DFT results

compound, space group, case, method, remark, defect formation energy [eV]
Ga2AlP3, #156, "neutral P vacancy (next to 3 Al and 1 Ga), 24 atoms per supercell, pure elements as reference", GGA-PBE, -, 3.85
TaV4Mo, #216, "neutral B in an interstitial position, 24 atoms per supercell, pure elements as reference", GGA-PBE, doubtful: it includes the strain energy of another functional's geometry, 1.13
ordered Mg0.75Cd0.25O, #221, "neutral Mg-on-Cd antisite, 32 atoms per supercell, pure elements as reference", PET-OMat-S (machine-learned potential), -, -4.39
AuCdSn2, #164, "neutral Au-on-Sn antisite, 36 atoms per supercell, pure elements as reference", PET-MAD-S 1.6 (machine-learned potential), -, 0.07
Bi2Ti4O11, C2/m, "neutral Bi vacancy, 34-atom cell, from the pure elements", SevenNet-l3i5 (machine-learned potential), -, 5.77
TiTaAl2, Amm2, "neutral Al vacancy (next to 4 Al, 6 Ta and 2 Ti), 24-atom cell, from the pure elements", SevenNet-0 (machine-learned potential), -, 2.79
Ga3SbAs2, #156, "neutral Sb vacancy, 24 atoms per supercell, pure elements as reference", r²SCAN, doubtful: it includes the strain energy of another functional's geometry, 2.96
NaCl-type SnAs, -, "neutral Sn-on-As antisite, 32-atom simulation cell, As-rich chemical potentials", PBE+D3(BJ), -, 0.66